First-principles data

crystal  symmetry  system  functional  remark  result
the reaction CH3CH* + O* → CH2CH* + OH* on Ir(111)  -  -  rev-vdW-DF2  not checked against measurements  reaction energy (each species adsorbed separately) -0.06 eV
amorphous SiO2 with one OH group to six Si (modelled as Si36O75H6)  -  one triplet O2 molecule, at one cell's lowest site, centred 3.07 Å from the nearest atom of the undisturbed glass, closest contact O to H 2.84 Å  r2SCAN+rVV10  not checked against measurements; the glass is a bond-switching model; the search can miss sites where the gas takes an electron or reacts  solution energy (from the free gas, negative if bound) -0.32 eV; zero-point correction to the solution energy 0.02 eV
(Sr, Ti)-codoped w-GaN with Sr on 12.5% and Ti on 12.5% of cation sites  -  stress-free, one quasi-random Ga36Sr6Ti6N48 cell  r2SCAN  not checked against measurements  longitudinal sound speed along c at open circuit 7.09 km/s
3C-SiC (space group F-43m) with 0.926% of the C atoms replaced by Sb (4.5×10²⁰ cm⁻³)  -  periodic array of neutral dopants, at the undoped r2SCAN lattice, no spin-orbit coupling  r2SCAN  not checked against measurements  number of free electrons per dopant 1
gas-phase dissociative electron attachment e⁻ + OsMe4 → OsMe3 + CH3⁻  -  -  B2GP-PLYP-D3(BJ)//ωB97X-D3(BJ)  not checked against measurements  thermochemical threshold energy at 0 K 3.05 eV
clean Ru(0001) surface after uptake of 4.0 Cl atoms/nm²  -  0.76 nm² cell  r2SCAN+rVV10  this method missed its lab check on level shifts  work function 4.98 eV; change in work function from the unmodified surface -0.10 eV
copper (Cu)  Fm-3m  kink in the A step (close-packed, with a square microfacet) on the (111) surface, unreconstructed, from the vicinal (15 13 23) surface with kinks 11.4 Å apart and terraces 8.3 Å wide  PBEsol  -  lowering of the kink energy by relaxation 7 meV; number of missing neighbours per kink (within 3.03 Å, beyond the straight step's) 1
tantalum nitride (TaN)  P-6m2  F trapped at a vacancy of Ta, F next to 2 Ta and 4 N  r2SCAN  not checked against measurements  binding energy of interstitial F to the vacancy (positive if they attract, without zero-point energy) 3.44 eV; binding energy of interstitial F to the vacancy (positive if they attract, with zero-point energy) 3.46 eV
bulk solid phase of MnCl2  R-3m  etch reaction MnCl2(s) + 2 Hhfac(g) → Mn(hfac)2(g) + 2 HCl(g)  r2SCAN+rVV10  -  overall reaction energy per atom removed 1.83 eV
a free-standing (011) film of 8 cation layers cut from polar orthorhombic (Pmn21) HfO2  -  indexed on a 3.4 × 5.1 × 3.8 Å cell, bare, faces named by its polarization as cut  one-shot HSE06 on r2SCAN+rVV10 orbitals and geometries  not checked against measurements; the film left that phase as it relaxed, and what it became depends on the search; the phase may yet survive in DFT; a lower form may have been missed; the k-mesh can miss a band edge  ionisation energy (polarization's positive face) 7.54 eV; ionisation energy (polarization's negative face) 7.54 eV; electron affinity (polarization's positive face) 2.13 eV; electron affinity (polarization's negative face) 2.13 eV; calculated band gap (counting any surface states) 5.41 eV
reaction of water with SiH2(SiH3)-Br (a cluster model for silicon previously etched with a halogen) that breaks the Si-Br bond in aqueous solution  -  3 further explicit waters, in pure water, associative path  LC-ωPBE-D3(BJ)/SMD//B3LYP-D4  this method missed its lab check; no saddle was found, so a constrained structure stands in for it  Gibbs energy of the first transition state relative to the separated reactants (Si-O forms, 25 °C) 24.5 kJ/mol
thermal ALD of Rh on Rh(111) from Rh(CH2CHCHCH2)Cp, then HI, then H2  -  doses: 10 Pa for 2 s then 100 Pa for 10 s then 100 Pa for 10 s, with 5 s purges  a mean-field microkinetic model on rev-vdW-DF2 (worse than guessing on published processes)  this model missed its lab check; the precursor already loosens a ligand as it lands; the model has no sink for the precursor's carbon, so any that stays limits growth; no growth of Rh; that may be false, as this functional puts deposition too far uphill; not yet steady  net Rh growth per cycle (100 °C) 0.00 atoms/nm²
reaction acac* → CH3C(O)CC(CH3)O* + H* on Ru/Si-terminated CsCl-type RuSi(110)  -  acac: acetylacetonate  harmonic transition-state theory on optB88-vdW//rev-vdW-DF2  the same calculation in rev-vdW-DF2 missed its lab check on barriers  log10 of the forward rate constant in s⁻¹ (200 °C) 8.2; log10 of the forward rate constant in s⁻¹ (300 °C) 9.2; log10 of the forward rate constant in s⁻¹ (400 °C) 9.9; log10 of the backward rate constant in s⁻¹ (300 °C, per site at unit coverages) 6.4
Si(001)-(2×1)-Cl surface with SB steps (rebonded)  -  reaction SiH2(g) + Cl* → SiH2Cl* (insertion in a surface bond) at a surface Si atom that is rebonded to a step, 4.73 nm² cell  transition-state theory on HSE06-D3(BJ)//r2SCAN+rVV10 with a ωB97M-V cluster correction  not checked against measurements; a higher saddle may lie on the way  log10 of the rate constant of crossing the barrier in s⁻¹ (from the adsorbed state, 400 °C) 5.1; log10 of the rate constant of crossing the barrier in s⁻¹ (from the adsorbed state, 600 °C) 7.0; log10 of the rate constant of crossing the barrier in s⁻¹ (from the adsorbed state, 800 °C) 8.1; log10 of the rate constant of crossing the barrier in s⁻¹ (from the adsorbed state, 1000 °C) 8.9
dried amorphous SiO2 with strained, exposed Si sites and 1.4 free OH/nm²  -  band of the rock of CH3 bonded to Si (mixed with the antisymmetric Si-C stretch of CH3 bonded to Si; the 3rd highest in wavenumber of 3 such; 3 modes per cell) at the reacting site after the step O-H* + SiMe3(NMe2) → O-SiMe3* + HNMe2, 1.5 nm² cell  r2SCAN+rVV10  one small patch, and a learned potential made the glass; the product may have lower forms  share of the named motion in the band 62 %
BaHg2Tl2  P42/mnm  r2SCAN structure  HSE06 + Boltzmann transport with a constant mean free path  the same calculation in r2SCAN missed its lab check; the mean Hall coefficient's sign depends on the scattering that is assumed  apparent carrier density from the size of the mean Hall coefficient at 295 K 6.43 ×10²² cm⁻³; Hall mobility at 295 K per nm of mean free path 0.301 cm²/(V s)
CH3CH2CH2CH3 adsorbed on Si-terminated ZrSi2(021) (axes c < a < b)  -  -  detailed balance with unit sticking on optB88-vdW//rev-vdW-DF2  the same calculation in rev-vdW-DF2 missed its lab check on binding energies  log10 of the desorption rate constant in s⁻¹ (200 °C) 11.0; log10 of the desorption rate constant in s⁻¹ (300 °C) 11.7; log10 of the desorption rate constant in s⁻¹ (400 °C) 12.1
a 2-atom Pt cluster on monolayer WSe2  -  lowest form found, unreacted with the surface  HSE06+D3(BJ)//r2SCAN+rVV10  the same calculation in r2SCAN+rVV10 missed its lab check; the flat form isn't level  binding energy per atom against isolated adatoms (positive if bound) 0.13 eV; energy to detach one atom as an isolated adatom 0.27 eV; binding energy per atom against free atoms (positive if bound) 2.83 eV
clean Si-Co-Si trilayer-terminated CoSi2(111)  -  W atom (in Cl2W; bonded to 2 Cl, and to 4 Si and 3 Co of the surface) of reacted WCl5 (split into Cl2W (on Co and Si), 2 × Cl (on Si) and Cl (on Co and Si)), coverage 0.91 per nm²  RPBE ΔSCF on r2SCAN+rVV10 geometries  not checked against measurements; other products may be lower; less sure for a transition metal in a compound  core-level W 4f7/2 binding-energy shift (relative to W bonded to 6 F in gaseous WF6, after adding the adsorbate-free surface's work function) -8.73 eV
splitting of Mo(CO)6* into Mo(CO)5* and CO* on the tetragonal MoSi2(112) surface with silicon as the outermost layer  -  -  harmonic transition-state theory on optB88-vdW//rev-vdW-DF2  the same calculation in rev-vdW-DF2 missed its lab check on barriers  log10 of the forward rate constant in s⁻¹ (200 °C) 4.8; log10 of the forward rate constant in s⁻¹ (300 °C) 6.1; log10 of the forward rate constant in s⁻¹ (400 °C) 7.0; log10 of the backward rate constant in s⁻¹ (300 °C, per site at unit coverages) 1.4; log10 of the reaction probability per collision from the gas (300 °C) -6.9
amorphous In-Ga-Zn-O (In:Ga:Zn = 1:3:6)  -  O atom (bonded to 1 Ga and 3 Zn; 3.07 Å from the defect) at an O vacancy (charge 0; the missing O was bonded to 1 Ga and 2 Zn; nearest metals Ga at 1.5 Å, Zn at 1.6 Å, Zn at 2.6 Å, Ga at 2.9 Å and Zn at 3.7 Å)  HSE06 on r2SCAN geometries  such values missed their lab check; a learned potential made the glass; includes a lasting rearrangement of the glass  quadrupole coupling C_Q of ¹⁷O 3.17 MHz
a-SiC:H (42 at.% H, Si40C44H60)  -  reaction Si-Si + HF → Si-F + H-Si of one molecule with one Si-Si bond, at one 2.49 Å bond picked for a low product, with the attacked Si bonded to 1 H, 2 C and 1 Si, and the leaving Si to 3 C and 1 Si at angles of 98°, 107° and 135° to the bond, at the transition state  r2SCAN+rVV10  the glass is a bond-switching model  Bader charge of the attacked Si 2.40 e; Bader charge of the leaving Si 1.79 e; Bader charge of the molecule's F -0.76 e; Bader charge of the transferred H 0.41 e
F⁻-induced Si–C bond scission in SiF3–CH3 (low-k SiCOH cluster model) in aqueous solution  -  no further explicit waters, etchant at 1 mol/L, associative path  ωB97M-V/SMD//B3LYP-D4  this method missed its lab check; rough, as its top isn't a saddle; B3LYP-D4 and ωB97M-V disagree, so the saddle may be misplaced; with so few waters the separated reactants lie too high, so the etchant seems too reactive  Gibbs energy barrier at 25 °C (largest rise from the reactants or any minimum reached first) 245.3 kJ/mol; log10 of the Eyring rate per bond in s⁻¹ (25 °C, 1 mol/L of etchant) -30.2; log10 of the second-order Eyring rate constant per bond in L mol⁻¹ s⁻¹ (25 °C, dilute limit) -15.5
amorphous InZnO_x (In/Zn = 2/1)  -  O atom (bonded to 2 In and 1 Zn at 1.88 to 2.20 Å), defect-free, quenched sample 1  HSE06 on r2SCAN geometries  such values missed their lab check; a learned potential made the glass  quadrupole coupling C_Q of ¹⁷O 5.27 MHz